Calculated properties

[PET-OMat-S (machine-learned potential)] Si3 Ti5 in I4/mcm, No. 140: E_f = -0.73 eV atom⁻¹; vs lab value: Si3 Ti5 (P63/mcm): formation enthalpy -580 kJ/mol, or -0.75 eV/atom (298 K)
[PBEsol] WMoO6 in P4cc, -1% biaxial strain in the (110) plane: unit-cell parameter a = 5.162 angstrom, c = 7.895 angstrom, crystallographic density Dx = 5.932 g cm⁻³, average nearest-neighbour interatomic distance = 1.811 angstrom, minimum first-shell distance around O = 1.715 angstrom, longest center-to-vertex distance in the O coordination polyhedron = 1.898 angstrom
[PBEsol] Ag2 Mn1 N2 in P-3m1, No. 164: E_f = 0.28 eV atom⁻¹
[r2SCAN] RuO2 in P42/mnm, +2.4% biaxial strain in the (001) plane, other dimensions held: average nearest-neighbour interatomic distance = 1.977 angstrom, minimum first-shell distance around O = 1.977 angstrom, longest center-to-vertex distance in the O coordination polyhedron = 2.008 angstrom
[PBEsol] ordered Si0.5Ge0.5 in R3m, No. 160: volume per atom = 21.3 Å3/atom
[r2SCAN] CsCl-type RuHf: density of states N(E) averaged over approximately EF ± 0.2 eV = 0.182 states/eV per atom, Fermi-surface average of vF = 7.856 10⁵ m/s, Hill-averaged shear modulus GH = 109.5 GPa, aggregate Young's modulus Y (VRH) = 280.2 GPa, elastic constant C12 = 110.6 GPa, elastic constant C44 = 87.58 GPa
[PBE+U] NaNiO2 in Cmcm, no spin (remark: doubtful: the average over energy may be far from the value at the Fermi level itself, and can even change the other way): density of states N(E) averaged over approximately EF ± 0.4 eV = 0.592 states/eV per atom
[HSEsol] Li3 Ni2 O6 Sb1 in C2/c, No. 15 (remark: doubtful: it includes the strain energy of another functional's geometry): ΔE relative to the C2/m ordered structure (67% unlike pairs) = 107.4 meV per atom